{"compound": "Ga2O3 in non-crystalline form", "system": "reaction Ga-O + NH3 → Ga-NH2 + H-O of one molecule with one Ga-O bond, at one 1.79 Å bond picked for a low transition state and for a low product, with the attacked Ga bonded to 4 O, and the leaving O to 2 Ga at an angle of 103° to the bond", "method": "transition-state theory on r2SCAN+rVV10", "remark": "not checked against measurements; a learned potential made the glass; other bonds change too; the search is unsure in glasses with a metal; rough, as the saddle's unstable mode wasn't resolved; the attacked bond doesn't fully break; includes a lasting rearrangement of the glass; no tunnelling or back reaction", "common logarithm of the rate per bond in s⁻¹ at sorption equilibrium with 1 bar of gas at 400 °C": 6.8, "common logarithm of the rate per bond in s⁻¹ at sorption equilibrium with 1 bar of gas at 900 °C": 6.4}